Simulation summary

ωB97X-D3(BJ) predicts that gaseous Si(OMe)3(OtBu)⁺ (doublet, cation of: (tert-butoxy)trimethoxysilane) has a Hirshfeld spin on the OC(CH3)3 fragment of 0.95.
ωB97X-D3(BJ) predicts that gaseous GaH2(OtBu)⁻ (doublet, anion of: (tert-butoxo)dihydridogallium) has a Hirshfeld spin on the OC(CH3)3 fragment of 0.10.